Calculated properties

Crystal, Symmetry, Method, Remark, K0 [GPa], measured
InAlBP3, Imm2, GGA-PBEsol, -, 95, -
SrHOI, P63mc, MACE-MPA-0 (machine-learned potential), -, 33, -
rhombohedral lead zirconate, R3c, HSE, doubtful: two programs disagree under PBEsol, 75, "PbZrO3 (orthorhombic (I), Pbam): bulk modulus = 154 GPa (K0' fixed at 4, Birch-Murnaghan fit, X-ray diffraction)"
Pb4CdTe5, C2/m, GGA-PBEsol, doubtful: it relaxed to a cell whose proportions differ from the given one's by over 8%, 47, -